{"formula": "Si2N2O in the amorphous state", "case": "reaction Si-O + H2S → Si-SH + H-O of one molecule with one Si-O bond, at one 1.63 Å bond picked for a low transition state and for a low product, with the attacked Si bonded to 3 O and 1 N, and the leaving O to 2 Si at an angle of 120° to the bond, at the transition state", "xc": "r2SCAN+rVV10", "remark": "a learned potential made the glass; the attacked bond doesn't fully break", "imaginary frequency (rest of the glass fixed) [cm⁻¹]": 907, "distance between the attacked Si and the leaving O [Å]": 1.81, "Si–S_mol distance at the attacked Si [Å]": 2.37, "r(S_mol···H_transferred) [Å]": 1.53, "leaving O–transferred H separation [Å]": 1.30}
{"formula": "a 2-atom Sn cluster on Si(100)-(2×1), with one H on each dimer atom", "case": "lowest form found, unreacted with the surface", "xc": "HSE06+D3(BJ)//r2SCAN+rVV10", "remark": "the same calculation in r2SCAN+rVV10 missed its lab check; rests on an intact structure that is metastable against reacting with the surface; the flat form isn't level", "energy released per atom on forming the adsorbed cluster from free gas-phase atoms (positive if exothermic) [eV]": 2.03}